Computed values

Task: estimate the GGA-PBEsol result for TaUBiO6 [#2].
Answer: density 10.13 g/cm³ and states at Fermi level 0.70 per eV per atom

Q: What does r²SCAN give for ScThSi [#129]?
A: The largest atomic moment is 0.08 μB, the magnetisation is 0.02 T, the size of the spin polarisation at Fermi level is 11 % and the lead of parallel spins over the best other order is 2 meV per magnetic atom.